{"formula": "AgO4I", "sg": "I-42m", "case": "(100) surface, 13.0 Å film", "xc": "PBE+D3", "electron affinity [eV]": 6.21}
{"formula": "TiNbSi4", "sg": "P21/m", "xc": "r2SCAN+rVV10", "density of states within about 0.4 eV of the Fermi energy [states/eV per atom]": 0.362}